DFT results

B₂CoNb in No. 62 by r2SCAN -> absorption of a small sphere in water (400 to 700 nm) 13 μm²/μm³, absorption of a small sphere in water (700 to 1350 nm) 4.5 μm²/μm³
Ni₂PtRhSi₂ in No. 99 by r2SCAN -> absorption of a small sphere in water (400 to 700 nm) 12 μm²/μm³, absorption of a small sphere in water (700 to 1350 nm) 4.1 μm²/μm³